Simulation summary

r²SCAN run on FeCo2Ga4 (space group I4/mmm) finished: closest Co–Ga contact distance = 2.47 Å, closest Fe–Ga contact distance = 2.47 Å
r²SCAN run on EuMg3Ge3 (space group Cmcm) finished: minimum Ge–Ge interatomic distance = 2.46 Å, closest Mg–Ge contact distance = 2.71 Å, closest Eu–Ge contact distance = 3.17 Å
r²SCAN run on thallium lanthanum oxide TlLaO (space group P4/nmm) finished: closest La–O contact distance = 2.37 Å, minimum Tl–Tl interatomic distance = 3.30 Å
r²SCAN run on potassium tin fluoride K2SnF6 (space group P-3m1) finished: closest Sn–F contact distance = 1.97 Å, closest K–F contact distance = 2.76 Å
r²SCAN run on V6WRh intermetallic (space group Cmmm) finished: closest V–W contact distance = 2.58 Å, minimum V–V interatomic distance = 2.59 Å, closest V–Rh contact distance = 2.61 Å
r²SCAN run on YHfPt intermetallic (space group P4/nmm) finished: closest Hf–Pt contact distance = 2.69 Å, closest Y–Pt contact distance = 2.84 Å
r2SCAN+U+rVV10 run on MnBr2 (space group R-3m) finished: closest Mn–Br contact distance = 2.70 Å
r2SCAN+U run on BaMn6O12 (space group C2/m) finished: closest Mn–O contact distance = 1.84 Å, closest Ba–O contact distance = 2.75 Å
r2SCAN+rVV10 run on Rb2MnSiSe4 (space group Fddd) finished: closest Si–Se contact distance = 2.29 Å, closest Mn–Se contact distance = 2.51 Å, closest Rb–Se contact distance = 3.52 Å
r²SCAN run on Pt2AuIn intermetallic (space group Pmmm) finished: closest Pt–In contact distance = 2.83 Å, closest Pt–Au contact distance = 2.85 Å
r²SCAN run on titanium gallium carbide Ti3GaC (space group Pmmm) finished: closest Ti–C contact distance = 2.05 Å, closest Ti–Ga contact distance = 2.87 Å
r²SCAN run on lithium lutetium sulfide Li3LuS3 (space group R-3) finished: closest Li–S contact distance = 2.40 Å, closest Lu–S contact distance = 2.68 Å
r2SCAN+rVV10 run on strontium protactinium phosphide Sr2PaP3 (space group C2/m) finished: closest Pa–P contact distance = 2.78 Å, closest Sr–P contact distance = 2.97 Å
r²SCAN run on Hf2WPd intermetallic (space group P4/mmm) finished: closest Hf–W contact distance = 2.84 Å, closest Hf–Pd contact distance = 2.90 Å
r2SCAN+rVV10 run on praseodymium neodymium chloride PrNdCl3 (space group C2/m) finished: closest Pr–Cl contact distance = 2.82 Å, closest Nd–Cl contact distance = 2.84 Å
r2SCAN+U+rVV10 run on Rb3CuMn2Br9 (space group P-3m1) finished: closest Cu–Br contact distance = 2.58 Å, closest Mn–Br contact distance = 2.62 Å, closest Rb–Br contact distance = 3.69 Å
r²SCAN run on Na4Se3S (space group P3m1) finished: closest Se–S contact distance = 2.31 Å, minimum Se–Se interatomic distance = 2.44 Å, closest Na–S contact distance = 2.86 Å, closest Na–Se contact distance = 2.92 Å
r²SCAN run on Ti2CrCo intermetallic (space group P4/mmm) finished: closest Ti–Co contact distance = 2.59 Å, closest Ti–Cr contact distance = 2.64 Å
r²SCAN run on VPd6Cd intermetallic (space group P4/mmm) finished: minimum Pd–Pd interatomic distance = 2.70 Å, closest V–Pd contact distance = 2.70 Å, closest Pd–Cd contact distance = 2.77 Å
r²SCAN run on Ti2Ni2GeSb (space group I-42d) finished: closest Ti–Ni contact distance = 2.43 Å, closest Ni–Ge contact distance = 2.46 Å, closest Ni–Sb contact distance = 2.53 Å
r²SCAN run on Rh5AuGa4 intermetallic (space group P4/mmm) finished: closest Rh–Ga contact distance = 2.50 Å, closest Rh–Au contact distance = 2.84 Å
r2SCAN+U run on rubidium plutonium chloride Rb2PuCl6 (space group Cmc21) finished: closest Pu–Cl contact distance = 2.60 Å, closest Rb–Cl contact distance = 3.53 Å
r²SCAN run on Zr6PdAl intermetallic (space group I4/mmm) finished: closest Zr–Al contact distance = 2.97 Å, closest Zr–Pd contact distance = 2.97 Å, minimum Zr–Zr interatomic distance = 3.16 Å
r²SCAN run on tantalum niobium indium carbide Ta3NbIn2C2 (space group P3m1) finished: closest Ta–C contact distance = 2.17 Å, closest Nb–C contact distance = 2.19 Å, closest Ta–In contact distance = 3.02 Å, closest Nb–In contact distance = 3.03 Å
r²SCAN run on ScZrFeNi intermetallic (space group F-43m) finished: closest Sc–Fe contact distance = 2.75 Å, closest Sc–Ni contact distance = 2.75 Å, closest Zr–Fe contact distance = 2.75 Å
r2SCAN+rVV10 run on Tl2TiBr2Cl4 (space group C2/m) finished: closest Ti–Cl contact distance = 2.33 Å, closest Ti–Br contact distance = 2.53 Å, closest Tl–Br contact distance = 3.41 Å
r²SCAN run on ZrCo2SiB (space group I4mm) finished: closest Co–B contact distance = 2.07 Å, closest Si–B contact distance = 2.18 Å, closest Zr–Co contact distance = 2.76 Å
r2SCAN+rVV10 run on palladium vanadium sulfide PdVS2 (space group Ibam) finished: closest V–S contact distance = 2.24 Å, closest Pd–S contact distance = 2.48 Å
r²SCAN run on lanthanum rhodium copper antimonide La2Rh5Cu2Sb (space group P4/mbm) finished: closest Rh–Cu contact distance = 2.52 Å, closest La–Cu contact distance = 2.74 Å, closest Rh–Sb contact distance = 2.84 Å
r²SCAN run on V12NiPt3 intermetallic (space group Pmmm) finished: minimum V–V interatomic distance = 2.32 Å, closest V–Ni contact distance = 2.61 Å, closest V–Pt contact distance = 2.66 Å
r²SCAN run on SrSc4O6 (space group Cmcm) finished: closest Sc–O contact distance = 2.03 Å, closest Sr–O contact distance = 2.44 Å
r²SCAN run on Na2ZrTeS2 (space group C2/m) finished: closest Zr–S contact distance = 2.52 Å, closest Na–S contact distance = 2.82 Å, closest Na–Te contact distance = 2.89 Å